First-principles data

[PBEsol] a 5-atom In cluster on bare RuO2(110), lowest heaped or upright form (remark: the slab's magnetism may be an artefact): d_min(In-In) in the cluster = 2.92 Å, minimum distance to surface O atoms = 2.08 Å, qB(cluster) = 2.87 e, cluster net spin magnetic moment from Hirshfeld analysis = 0.0 μB, energy to detach the cluster from the support with its shape held frozen (positive if bound) = 7.95 eV